Si (Fd-3m) with O on 3.12% of the Si sites (1.5×10²¹ cm⁻³), periodic array of neutral dopants, at the undoped r2SCAN lattice, a competing form, site symmetry 3m by r2SCAN meta-GGA (remark: not checked against measurements) → energy relative to the preferred form with site symmetry mm2 0.57 eV, mean nearest-neighbor distance of O 2.212 Å, shortest nearest-neighbor distance of O 1.931 Å, longest nearest-neighbor distance of O 3.053 Å, displacement of O from the lattice site 0.71 Å
InAs (F-43m) with Cl on 3.12% of the As sites (5.6×10²⁰ cm⁻³), periodic array of neutral dopants, at the undoped r2SCAN+rVV10 lattice, second-lowest competing form, site symmetry -43m by r2SCAN meta-GGA (remark: not checked against measurements) → energy relative to the preferred form with site symmetry mm2 0.57 eV, mean nearest-neighbor distance of Cl 2.817 Å, displacement of Cl from the lattice site 0.00 Å